First-principles data

hybrid DFT (HSE06) run on Zr₂PtNiGe₂ (R3m, #160) finished: mean atomic volume = 18.1 Å³ per atom
r2SCAN+SOC run on Y₂ZnAl₃ (P3m1, #156) finished: mean atomic volume = 20.8 Å³ per atom
SevenNet-0 (machine-learned potential) run on Cd₂ZnTe₃ (P3m1, #156) finished: mean atomic volume = 34.1 Å³ per atom
PET-MAD-S 1.6 (machine-learned potential) run on Sc₆Zn₂Al₃In (I4mm, #107) finished: mean atomic volume = 19.6 Å³ per atom